formula; symmetry; system; functional; mean distance to the nearest neighbour [Å]; mean distance from the Se site to its 4 nearest neighbours [Å]
C₇H₉NO₂Se; P1, triclinic; on the lattice of C7H9NO2S; r2SCAN+D3(BJ); 1.187; 1.734